Simulation summary

- unsupported (101) slab of rutile TiO2 (space group P42/mnm) containing 4 cation layers, unpassivated: one-shot HSE06 on r²SCAN+rVV10 orbitals and geometries (remark: this method missed its lab check; the k-mesh can miss a band edge) E_vac − E_VBM(bulk) averaged over both surfaces 7.57 eV